| crystal | symmetry | functional | remark | theoretical band gap [eV] |
|---|---|---|---|---|
| BeSnAs$_{2}$ | R3m | DFT-PBE | doubtful: the gap is so narrow that the bands may be crossed or inverted | 0.1 |